First-principles data

crystal, space group, system, method, remark, E_f [eV]
La3AuAl3Si2, P31m, "neutral La_Al, 27-atom supercell, elemental reference states", DFT (PBEsol), -, 0.95
NiAu4Ag, P4/mmm, "neutral Au vacancy (next to 4 Ag and 8 Au), 24-atom cell, from the pure elements", DFT (PBEsol), -, 0.83
ScHfCuGa, F-43m, "neutral Ga_Sc, 32-atom supercell, elemental reference states", r2SCAN+D3(BJ)-ATM, doubtful: it includes the strain energy of another functional's geometry, 1.06
Ga4Al3Sb7, P1, "neutral Al-on-Ga antisite (site 2 of 2), 28-atom cell, from the pure elements", DFT (LDA), doubtful: it includes the strain energy of another functional's geometry, -0.05
CdHgC4N4S4, P1, "neutral C interstitial, 28-atom cell, from the pure elements", LAK, doubtful: it includes the strain energy of another functional's geometry, 2.40
ordered Hf0.5Ti1.5CN, P4/mmm, "neutral V_Ti (next to 2 C and 4 N), 32-atom supercell, elemental reference states", DFT (PBEsol), -, 5.35
ScAgTe2, P2/m, "neutral V_Te (site 2 of 2), 32-atom supercell, elemental reference states", DFT (r2SCAN), -, 2.19
Hf3Ta3NbC7, P1, "neutral Nb_Hf (site 1 of 3), 28-atom supercell, elemental reference states", DFT (PBEsol), doubtful: it relaxed to a cell whose proportions differ from the given one's by over 8%, 0.90
LaNiAl4Ge2, R-3m, "neutral V_La, 32-atom supercell, elemental reference states", rev-vdW-DF2, doubtful: it includes the strain energy of another functional's geometry, 3.93
MoPd6Zn, P4/mmm, "neutral Zn_Mo, 32-atom supercell, elemental reference states", DFT (LDA), doubtful: it includes the strain energy of another functional's geometry, -0.94
La4CuZn, P4/mmm, "neutral La-on-Cu antisite, 24-atom cell, from the pure elements", DFT (r2SCAN), -, 0.59
In6P4AsSb, C2, "neutral V_P (site 4 of 4), 36-atom supercell, elemental reference states", DFT (PBEsol), -, 1.83
Ti5V3C4, Cm, "neutral v_Ti (site 4 of 5), 36-atom supercell, elemental reference states", MACE-MPA-0 (machine-learned potential), -, 3.94
Ga4Al2AsSb5, P1, "neutral V_Sb (site 5 of 5), 36-atom supercell, elemental reference states", TM, doubtful: it includes the strain energy of another functional's geometry, 2.89
ordered Sn0.5Si2.5Ge2C, P3m1, "neutral V_Ge (site 3 of 4), 36-atom supercell, elemental reference states", AM05, doubtful: it includes the strain energy of another functional's geometry, 1.70
ordered Na0.5Li0.5YF4, Cmcm, "neutral V_F (next to 1 Li, 1 Na and 2 Y), 24-atom supercell, elemental reference states", r2SCAN+D3(BJ), -, 6.98
Y2ScGa9, P4/mmm, "neutral V_Y, 48-atom supercell, elemental reference states", optPBE-vdW, doubtful: it includes the strain energy of another functional's geometry, 2.49
Hf3MoC2Si2, P3m1, "neutral V_C (next to 6 Hf), 32-atom supercell, elemental reference states", r2SCAN+D3(BJ)+SOC, doubtful: it includes the strain energy of another functional's geometry, 3.46
BaZn2GaP, I4mm, "neutral Ga-on-Zn antisite, 25-atom cell, from the pure elements", hybrid DFT (HSE06), doubtful: it includes the strain energy of another functional's geometry, 0.21
MgNi, P6_3/mmc, "neutral Mg_Ni, 36-atom supercell, Ni-rich conditions", r2SCAN+rVV10, -, 0.85
Sr4YSe5, I4/m, "neutral Sr vacancy, 30-atom cell, from the pure elements", mBEEF, doubtful: it includes the strain energy of another functional's geometry, 1.13
Zr2RuGe2, P4/mbm, "neutral Zr vacancy, 30-atom cell, from the pure elements", r2SCAN+rVV10, -, 3.51
HfTiP, P31m, "neutral V_P (next to 6 Hf and 3 Ti), 27-atom supercell, elemental reference states", PET-OMAD-S (machine-learned potential), -, 4.69
La2Pd3InSi4, P-4m2, "neutral V_Si (site 3 of 3), 30-atom supercell, elemental reference states", PET-OMat-S (machine-learned potential), -, 1.13
BaGaGeH, P3m1, "neutral V_H, 36-atom supercell, elemental reference states", DFT (LDA), doubtful: it includes the strain energy of another functional's geometry, 0.67
HgZn5Te6, P-4m2, "neutral V_Zn (site 2 of 3), 24-atom supercell, elemental reference states", SevenNet-0 (machine-learned potential), -, 1.83
Hg2ZnSeTe2, P3m1, "neutral V_Se, 24-atom supercell, elemental reference states", DFT (PBEsol), -, 1.67
NbMo3As6, Cm, "neutral Nb_As (site 6 of 6), 30-atom supercell, elemental reference states", TM, doubtful: it includes the strain energy of another functional's geometry, 2.19
MgSc3O, Pm-3m, "neutral Mg_Sc, 40-atom supercell, elemental reference states", hybrid DFT (HSE06), doubtful: it includes the strain energy of another functional's geometry, 0.92
Ba3Y2MoO9, P-3m1, "neutral V_O (6-fold site), 30-atom supercell, elemental reference states", r2SCAN+rVV10, -, 5.41
FeCo2, P4/mmm, "neutral V_Co (next to 8 Fe), 24-atom supercell, Fe-rich conditions", SOGGA, doubtful: it includes the strain energy of another functional's geometry, 2.20
TiIr2Co3Al2, P-4m2, "neutral Co vacancy (14-fold site), 32-atom cell, from the pure elements", MACE-MPA-0 (machine-learned potential), -, 0.94